Calculations on a Zn atom (bonded to 3 O at 1.90 to 1.92 Å) in In-Ga-Zn oxide (amorphous, 4:1:1 metal atomic ratio) (defect-free, melt-quenched sample 2) with LAK on r2SCAN geometries (remark: such values missed their lab check; a learned potential made the glass) yield a ⁶⁷Zn quadrupole coupling constant (C_Q) of 51.7 MHz.